First-principles data

hexagonal MoP, biaxial ε∥ = -1.5%, (0001) plane
functional: GGA-PBE
DOS near EF (about ±0.2 eV): 0.374 states/eV per atom
average band velocity magnitude at EF: 6.411 10⁵ m/s
strain energy: 8.123 meV atom⁻¹
mean in-plane stress σ∥ (positive = tensile): -5.893 GPa

Cs3RbCr2O5 in Cm, No. 8
functional: r²SCAN
theoretical gap between occupied and unoccupied bands at the sampled k-points (may overestimate the band gap, reported as 0 below 0.1 eV): 0.51 eV

rhombohedral SbI3 in R-3, at 2 GPa
functional: HSE06@PBE
theoretical direct gap Eg,dir: 2.517 eV
experiment: SbI3 (R-3) at ambient pressure: band gap 2.2 eV

SrGe6N8 in Imm2, No. 44
functional: GLLB-SC
electron effective mass: 0.72 m_0

Mg2GaAl3O8 in C2/m, No. 12, biaxial ε∥ = -0.8%, (100) plane
functional: GGA-PBE
distance from Ga to its farthest first-shell neighbor: 2.031 Å
ε⊥ (normal to the (100) plane): 0.721 %

GaAlP2 in P3m1, No. 156, at 8 GPa
functional: PET-OMAD-S (machine-learned potential)
cell volume per atom: 18.7 Å3/atom

WMoMnB2 in Cmmm, No. 65, biaxial ε∥ = -2.25%, (001) plane
functional: GGA-PBEsol
cell volume per atom: 10.1 Å3/atom

In2AlAs3 in P3m1, No. 156
functional: GGA-PBEsol
Hill-averaged shear modulus GH: 30.14 GPa
Hill-averaged Young's modulus: 77.59 GPa
elastic constant C11: 106.8 GPa
elastic constant C12: 40.74 GPa
elastic constant C13: 34.13 GPa

CoAg2Cu in Ama2, No. 40, uniaxial strain ∥ [010]: +2%, transverse dimensions constant
functional: GGA-PBEsol
nearest-neighbor distance averaged over all atoms: 2.564 Å
minimum first-shell coordination distance d_min of Cu: 2.498 Å
distance from Cu to its farthest first-shell neighbor: 3.072 Å

PbFCl-type ZrOS, biaxial ε∥ = +1%, (001) plane
functional: GW (G0W0 from PBE)
theoretical direct gap Eg,dir: 1.879 eV

Ta4GeC3 in P-43m, No. 215
functional: DFT-LDA
crystal density: 11.09 g cm⁻³
nearest-neighbor distance averaged over all atoms: 2.128 Å
cell length a: 4.995 Å
⟨dNN⟩ (Ta site, 4-fold coordination): 2.182 Å

Ba2ZrTiO6 in Amm2, No. 38, uniaxial [100] strain of -0.5%
functional: GGA-PBE
cell length a: 8.127 Å
lattice parameter b: 5.942 Å
c: 5.989 Å
crystal density: 5.853 g cm⁻³
nearest-neighbor distance averaged over all atoms: 2.141 Å
minimum first-shell coordination distance d_min of Ti: 1.841 Å